Computed values

- NbC in Fm-3m, Sn on Nb's site: r2SCAN meta-GGA (remark: not checked against measurements) heat of solution of tin (references: bulk Sn and bulk Nb) 5.41 eV
- cubic ZrN in Fm-3m, no. 225, Re atom occupying a Zr lattice site, chemical potentials bounded by the elemental phases or spontaneous vacancy formation, competing compounds not considered: optB86b-vdW on r2SCAN geometries (remark: not checked against measurements) solution energy of Re under Zr-rich conditions, relative to bulk Re 4.52 eV, solution energy of Re under N-rich conditions, relative to bulk Re 1.70 eV
- amorphous-phase WO<sub>3</sub>, one N2 molecule, most favorable site in one cell, center to nearest glass atom 3.02 Å before insertion, shortest contact after insertion 2.62 Å for N–W: r2SCAN on r2SCAN+rVV10 geometries (remark: not checked against measurements; a learned potential made the glass; its cells are open ones, with large voids) solution energy (relative to the free gas, negative if bound) -0.19 eV
- TaN in P-62m, Au on N's site: PBEsol on r2SCAN geometries (remark: not checked against measurements; may not be converged with the cell's size) Au impurity formation energy, referenced to bulk Au and N<sub>2</sub> 9.43 eV